Formula  Space group  System  Method  Result
BiSbSeTe2  -  2D form, +1% biaxial strain in its plane  PBEsol  mean distance to the nearest neighbour 3.001 Å; height between the outermost atoms 7.039 Å; shortest distance from Bi to its first shell of neighbours 3.025 Å; longest distance from Bi to its first shell of neighbours 3.067 Å
ZrTiS2Se2  No. 6  +2.4% biaxial strain in the (100) plane, other dimensions held  PBE+D3(BJ)  mean distance to the nearest neighbour 2.512 Å; shortest distance from Se to its first shell of neighbours 2.583 Å; longest distance from Se to its first shell of neighbours 2.700 Å
CuO  -  2D form  PBE  mean distance to the nearest neighbour 1.951 Å; height between the outermost atoms 0.511 Å; lattice constant a 3.868 Å; mean distance from the Cu site to its 4 nearest neighbours 1.951 Å
ordered Ga0.8Al0.2N  No. 166  on the lattice of Sc4AlN5  PBEsol  mean distance to the nearest neighbour 2.190 Å; mean distance from the Ga site to its 6 nearest neighbours 2.209 Å
ordered Ge0.25Si0.75  No. 160  +2.4% uniaxial strain along [0001], other dimensions held  PBEsol  mean distance to the nearest neighbour 2.385 Å; shortest distance from Si to its first shell of neighbours 2.378 Å; longest distance from Si to its first shell of neighbours 2.443 Å
La2Ni2In  P4/mbm  +3% shear strain between [110] and [001]  r2SCAN  mean distance to the nearest neighbour 2.793 Å; shortest distance from Ni to its first shell of neighbours 2.536 Å; longest distance from Ni to its first shell of neighbours 3.052 Å
TiNbN2  No. 123  +3% shear strain between [110] and [001]  PBEsol  mean distance to the nearest neighbour 2.147 Å; shortest distance from Ti to its first shell of neighbours 2.147 Å; longest distance from Ti to its first shell of neighbours 2.155 Å
ordered HgS0.5Se0.5  No. 156  on the lattice of Cd2SSe  PBE  mean distance to the nearest neighbour 2.606 Å; mean distance from the Hg site to its 4 nearest neighbours 2.629 Å